{"formula": "Si2N2O", "sg": "Cmc21", "case": "vacancy of N next to interstitial H, charge -2, atom: N with 3 Si at 1.68 to 1.93 Å, 2.5 Å from the defect", "xc": "r²SCAN ΔSCF", "remark": "such values missed their lab check", "EB(N 1s) − EB(N 1s, perfect crystal) [eV]": -2.48, "N 1s initial-state CLS vs. defect-free bulk [eV]": -2.16, "final-state contribution to the N 1s core-level shift relative to the perfect crystal [eV]": -0.32}
{"formula": "cerium-doped tetragonal ZrO2 (P42/nmc) at 6.25% cation substitution, dopants stacked in consecutive adjacent cation planes normal to the polar structure's b axis", "case": "unstrained Zr30Ce2O64 supercell", "xc": "r²SCAN+rVV10", "remark": "not checked against measurements", "bulk modulus (Voigt–Reuss–Hill average) [GPa]": 192, "polycrystalline shear modulus in the Hill approximation [GPa]": 76}
{"formula": "O1 Ti3", "sg": "P-31c", "xc": "r²SCAN+rVV10//rev-vdW-DF2", "remark": "not checked against measurements", "formation energy from the elements [eV atom⁻¹]": -1.58}
{"formula": "gaseous RuCl3Br", "case": "name: bromotrichlororuthenium", "xc": "ωB97M-V//ωB97X-D3(BJ)", "remark": "not checked against measurements; a ground state's spin is unsure", "vertical IP [eV]": 9.71, "adiabatic ionization energy [eV]": 9.65, "vertical electron affinity (VEA) [eV]": 3.11, "adiabatic electron affinity [eV]": 4.20}
{"formula": "SrF2 (111) surface", "case": "reaction Sr(acac)* + F* + Sn(acac)2(g) → Sr(acac)2* + SnF(acac)(g) at a top Sr atom (originally bonded to 7 F), 1.29 nm² surface cell", "xc": "r²SCAN+rVV10", "remark": "not checked against measurements; crowded by its periodic images", "reaction energy of the ligand uptake step [eV]": -0.03}
{"formula": "gas-phase reaction Hf(NEtMe)(OMe)3 → HfH(OMe)3 + MeN=CHMe", "xc": "ωB97M-V//PBE0-D3(BJ)", "remark": "not checked against measurements", "enthalpy change of the reaction at 298 K [kJ/mol]": 164.3, "reaction Gibbs free energy at 298 K and 1 bar [kJ/mol]": 117, "reaction Gibbs free energy at 500 K and 1 bar [kJ/mol]": 81, "reaction Gibbs free energy at 700 K and 1 bar [kJ/mol]": 45}
{"formula": "ordinary Hf–O bond in the vicinity of the interface of amorphous HfO2 on amorphous InGaZn4O7", "case": "0.9 Å into the amorphous HfO2 from interface 1, total charge 0, reaction: Hf-O + H2 → Hf-H + H-O", "xc": "DFT-r2SCAN", "remark": "one path at one site in one model; not checked against measurements", "reverse activation energy [eV]": 0.81}
{"formula": "the gas-phase dissociative ionization e⁻ + GaF(OH)2 → GaF(OH) + OH⁺ + 2 e⁻", "xc": "CCSD(T)//ωB97X-D3(BJ)", "remark": "not checked against measurements", "thermochemical threshold at 0 K [eV]": 17.33}
{"formula": "gaseous PtO", "xc": "PBE0-D3(BJ)", "Pt–O(ligand) bond length at the Pt centre [Å]": 1.71, "IAO partial charge of the central Pt atom [e]": 0.38, "Bader charge on the central Pt [e]": 0.45}
{"formula": "Al3 Ru2", "sg": "I4/mmm", "case": "O_i, p(O2) = 1 bar, compound formation neglected", "xc": "RPBE on rescaled r²SCAN geometries", "remark": "not checked against measurements; beyond the dilute limit, so only a formal value", "log₁₀ solubility of O (O/host atomic ratio) at 100 °C": 5.3, "log₁₀ solubility of O (O/host atomic ratio) at 400 °C": 0.9, "log₁₀ solubility of O (O/host atomic ratio) at 800 °C": -1.1}
{"formula": "Te(iPr)2 adsorbed on bare Cu(111)", "case": "associative (non-dissociative) adsorption at 0.67 nm⁻²", "xc": "vdW-DF2", "closest bonding distance of adsorbate Te to surface Cu [Å]": 2.77}
{"formula": "clean Si(100)-p(2×2) surface with asymmetric dimers", "case": "C atom (bonded to O and Co; one of 2 alike) of intact adsorbed CoCp(CO)2, surface concentration Γ = 0.85 nm⁻²", "xc": "PBEsol ΔSCF on r²SCAN+rVV10 geometries", "remark": "its lab check passed, but had no case like this; partly dissociated, with a bond stretched by over 18%; less sure, as electrons probably drifted into a level that the hole pulls down", "C 1s binding energy (referenced to the vacuum level of the adsorbate-free surface, calibrated to one measured line) [eV]": 292.21}
{"formula": "S-for-Co substitution at the Σ11 (113)[1-10] symmetric tilt grain boundary in cubic fluorite-type CoSi2", "case": "most stable solute configuration, Γ = 1/0.94 atoms/nm²", "xc": "DFT-r2SCAN", "nearest Si neighbor distance of the S solute [Å]": 2.18, "nearest Co neighbor distance of the S solute [Å]": 2.22, "Bader charge of the sulfur solute [e]": -1.35, "Voronoi volume VV of solute S [Å3]": 14.1}
{"formula": "gaseous RuO2Br⁺", "case": "triplet, cation of: bromodioxoruthenium", "xc": "PBE0-D3(BJ)//ωB97X-D3(BJ)", "remark": "the singlet is spin-contaminated, so the true gap may differ much; a ground state's spin is unsure", "S–T gap E_singlet − E_triplet (without ZPVE) [eV]": 0.03}
{"formula": "gas-phase dissociative ionization e⁻ + Zn(OEt) → Zn + OEt⁺ (rearranged) + 2 e⁻", "xc": "PBE0-D3(BJ)//ωB97X-D3(BJ)", "remark": "not checked against measurements", "thermochemical threshold at 0 K [eV]": 7.48}
{"formula": "gaseous Ge2", "case": "name: digermanium", "xc": "ωB97M-V//ωB97X-D3(BJ)", "spin multiplicity of the ground state": 3}